Sr3STe2 (I4/mmm) was studied in PBEsol, where its bulk modulus K equals 39 GPa. Within SevenNet-0 (machine-learned potential), SrLaSbS (R3m) is found to have a bulk modulus K of 47 GPa. NaLiZnGeSe4 (Pc) was studied in PET-MAD-S 1.6 (machine-learned potential), where its bulk modulus K equals 34 GPa. Within PBEsol, Pt2NiCuAl2 (R3m) is found to have a bulk modulus K of 149 GPa. Within PBEsol+SOC, NaSnH (P21/m) is found to have a bulk modulus K of 20 GPa. Within PBEsol, FeMn4 (I4/m) (remark: not the ground state; doubtful) is found to have a bulk modulus K of 313 GPa. Within PBEsol, Nb4GePN2 (P-6m2) is found to have a bulk modulus K of 225 GPa. Within PET-OMAD-S (machine-learned potential), zinc-blende GaN (F-43m) is found to have a bulk modulus K of 179 GPa. In the lab, GaN (wurtzite, P63mc) shows a bulk modulus of 187 GPa (bulk material, high-pressure X-ray diffraction). Al5AsSb4 (R3m) was studied in PBEsol, where its bulk modulus K equals 56 GPa. Within PBEsol, LaYRhPd (Amm2) is found to have a bulk modulus K of 89 GPa. Within PET-OMat-S (machine-learned potential), Ca2AuNi2 (Immm) is found to have a bulk modulus K of 70 GPa. Sc2S2O6ClF (Pm) was studied in PBEsol, where its bulk modulus K equals 50 GPa.